DFT results

At the MACE-MPA-0 (machine-learned potential) level, a neutral Zn vacancy in HfIr2Zn in Fm-3m (32-atom cell, from the pure elements) shows a defect formation energy of 2.12 eV. At the PET-OMAD-S (machine-learned potential) level, ordered In₀.₅Al₀.₅Se in Cc shows a lowest optical phonon at the zone centre (negative if imaginary) of 32.32 cm⁻¹. At the DFT (r2SCAN) level, the Y(Nb) defect in palmierite-type Ba₃Nb₂O₈ (sublattice concentration 1/4) (remark: doubtful: it includes the strain energy of another functional's geometry) shows a substitution energy of 5.53 eV. At the MS2 level, RaI₃Br in P1 (remark: doubtful: it includes the strain energy of another functional's geometry) shows an energy of mixing from RaI4 and RaBr4 in the P-1 structure of -23.81 meV/atom.